{"formula": "PtRh3", "sg": "Pm-3m", "xc": "PET-MAD-S 1.6 (machine-learned potential)", "lowest optical-branch frequency at the BZ center (negative for an imaginary mode) [cm-1]": 156.2}
{"formula": "CaGeF6", "sg": "R-3", "xc": "HSE06", "lowest optical-branch frequency at the BZ center (negative for an imaginary mode) [cm-1]": 38.29}
{"formula": "Zr₂V₃Cr", "sg": "R3̄m, No. 166", "xc": "r2SCAN", "lowest optical-branch frequency at the BZ center (negative for an imaginary mode) [cm-1]": 164.2}
{"formula": "RbSrBi", "sg": "P4/nmm, No. 129", "xc": "r2SCAN", "lowest optical-branch frequency at the BZ center (negative for an imaginary mode) [cm-1]": 29.66}
{"formula": "Cd₂Sc₂O₅", "sg": "R3m, No. 160", "xc": "MACE-MPA-0 (machine-learned potential)", "lowest optical-branch frequency at the BZ center (negative for an imaginary mode) [cm-1]": 38.82}
{"formula": "W₃S₈O", "sg": "Cmmm, No. 65", "case": "external pressure of 2 GPa", "xc": "MACE-MPA-0 (machine-learned potential)", "lowest optical-branch frequency at the BZ center (negative for an imaginary mode) [cm-1]": -520.3}
{"formula": "PdNiAuIn", "sg": "Pmmm, No. 47", "case": "(001) in-plane biaxial strain of -3%, no out-of-plane cell relaxation", "xc": "HSE03", "lowest optical-branch frequency at the BZ center (negative for an imaginary mode) [cm-1]": 101.0}
{"formula": "ordered Ba₃In₀.₅Ga₀.₅O₅", "sg": "I4̄2m, No. 121", "case": "(001)-plane biaxial strain: -1.5%", "xc": "CHGNet 0.3.0 (machine-learned potential)", "lowest optical-branch frequency at the BZ center (negative for an imaginary mode) [cm-1]": -40.78}